Simulation summary

| crystal | symmetry | system | method | remark | result |
|---|---|---|---|---|---|
| vanadium chromium iodide (VCrI₆) | - | ultrathin sheet | DFT-PBEsol | - | average nearest-neighbor distance 2.694 Å; thickness between the outermost atoms 3.106 Å; unit-cell edge length a 6.844 Å; average distance from the I site to its 2 nearest neighbors 2.703 Å |
| Ni4GeSi3 | Pm | +1.6% biaxial strain in the (001) plane, other dimensions held | DFT-PBE | - | average nearest-neighbor distance 2.322 Å; shortest Si–neighbor distance in the first coordination shell 2.297 Å; maximum distance from Si to its first-shell neighbors 2.798 Å |
| Lu | P63/mmc | +3% biaxial strain in the (0001) plane, other dimensions held | DFT-r2SCAN | - | average nearest-neighbor distance 3.440 Å; shortest Lu–neighbor distance in the first coordination shell 3.440 Å; maximum distance from Lu to its first-shell neighbors 3.613 Å |
| LaNiAl | P-62m | on the lattice of LaNiZn | DFT-PBE | - | average nearest-neighbor distance 2.763 Å; average distance from the Al site to its 12 nearest neighbors 3.030 Å |
| Al3 As4 In3 P2 | Cm, #8 | +1.6% biaxial strain parallel to (010), zero out-of-plane strain | DFT-PBEsol | - | average nearest-neighbor distance 2.501 Å; shortest As–neighbor distance in the first coordination shell 2.476 Å; maximum distance from As to its first-shell neighbors 2.658 Å |
| Co₄Ag intermetallic | C2, #5 | +2.25% shear, axes [100] and [010] | DFT-PBEsol | - | average nearest-neighbor distance 2.393 Å; shortest Co–neighbor distance in the first coordination shell 2.345 Å; maximum distance from Co to its first-shell neighbors 3.003 Å |
| tungsten zirconium sulfide (WZrS₄) | - | ultrathin sheet | DFT-PBE | - | average nearest-neighbor distance 2.459 Å; thickness between the outermost atoms 3.207 Å; unit-cell edge length a 3.339 Å; lattice parameter b 5.934 Å; average distance from the Zr site to its 6 nearest neighbors 2.566 Å |
| MnFeCo intermetallic | I4mm, #107 | under uniaxial strain of -3% in the [110] direction, other dimensions fixed | DFT-PBEsol | doubtful | average nearest-neighbor distance 2.388 Å; shortest Co–neighbor distance in the first coordination shell 2.388 Å; maximum distance from Co to its first-shell neighbors 2.453 Å |